{"compound": "transition state in the aqueous cleavage of the Si-Si bond of SiH3-SiH3 (a cluster model of silicon) by HF", "system": "1 further explicit water, etchant at 1 mol/L, direct path with no adduct; at this point: Si-F forms, Si-Si breaks and 2 H transfers", "method": "ωB97M-V/SMD//B3LYP-D4", "remark": "a structure keeps a stray imaginary mode", "Wiberg bond order between the central Si and the leaving Si": 0.74, "IAO-derived charge of the silicon center [e]": 0.76, "net atomic charge of the leaving Si from IAO population analysis [e]": 0.08, "Wiberg bond index of the forming Si–F bond": 0.38}
{"compound": "second transition state in the aqueous cleavage of the Si-Si bond of SiF3-SiH3 (a cluster model of silicon) by F⁻ with NH4⁺", "system": "3 further explicit waters, etchant at 1 mol/L, its parts already together, associative path; at this point: Si-O forms", "method": "ωB97M-V/SMD//B3LYP-D4", "Wiberg bond order between the central Si and the leaving Si": 0.88, "IAO-derived charge of the silicon center [e]": 1.67, "net atomic charge of the leaving Si from IAO population analysis [e]": 0.27, "Wiberg bond index of the forming Si–O bond": 0.12}
{"compound": "transition state in the aqueous oxidation of the Si-Si bond of SiH3-SiH3 (a cluster model of silicon) by H2O2 with H3O⁺", "system": "3 further explicit waters, etchant at 1 mol/L, its parts already together, one-step oxidation; at this point: 2 Si-O bonds form, Si-Si breaks, O-O breaks and 2 H transfers", "method": "ωB97M-V/SMD//B3LYP-D4", "Wiberg bond order between the central Si and the leaving Si": 0.83, "IAO-derived charge of the silicon center [e]": 0.35, "net atomic charge of the leaving Si from IAO population analysis [e]": 0.57, "Wiberg bond index of the forming Si–O bond": 0.12}
{"compound": "first intermediate in the aqueous cleavage of the Si-Si bond of SiH(OSiH3)(SiH3)-SiH3 (a cluster model of silicon's native oxide) by HF2⁻ with NH4⁺", "system": "3 further explicit waters, etchant at 1 mol/L, its parts already together, associative path; at this point: adduct", "method": "ωB97M-V/SMD//B3LYP-D4", "Wiberg bond order between the central Si and the leaving Si": 0.97, "IAO-derived charge of the silicon center [e]": 0.66, "net atomic charge of the leaving Si from IAO population analysis [e]": 0.38, "Wiberg bond order (WBO) of the new silicon–fluorine bond": 0.16}
{"compound": "the first transition state in the aqueous oxidation of the Si-Si bond of SiH(SiH3)(OH)-SiH3 (a cluster model of silicon) by peracetic acid with HF", "system": "3 further explicit waters, etchant at 1 mol/L, its parts already together, multistep oxidation; at this point: Si-O forms and H transfer", "method": "ωB97M-V/SMD//B3LYP-D4", "Wiberg bond order between the central Si and the leaving Si": 0.97, "IAO-derived charge of the silicon center [e]": 0.66, "net atomic charge of the leaving Si from IAO population analysis [e]": 0.37, "Wiberg bond index of the forming Si–O bond": 0.30}
{"compound": "second transition state in the aqueous oxidation of the Si-Si bond of Si(OH)3-Si(OH)3 (a cluster model of silicon) by H2O2", "system": "3 further explicit waters, etchant at 1 mol/L, multistep oxidation; at this point: Si-O forms, Si-Si breaks, O-O breaks and 2 H transfers", "method": "ωB97M-V/SMD//B3LYP-D4", "Wiberg bond order between the central Si and the leaving Si": 0.60, "IAO-derived charge of the silicon center [e]": 1.55, "net atomic charge of the leaving Si from IAO population analysis [e]": 1.45}